{"formula": "cubic GaAs", "case": "S–H defect pair (S_{As}–Hᵢ), charge +1, spin 1/2, about C3v symmetry, nucleus: As with 4 Ga at 2.42 to 2.46 Å, 3.64 Å from the atom with the most spin, mean of 3 alike", "xc": "r²SCAN on HSE06 geometries", "remark": "this charge is never the stable one", "⁷⁵As nuclear quadrupole coupling constant [MHz]": 11.9, "net unpaired spin inside the atomic Voronoi polyhedron [electrons]": 0.004}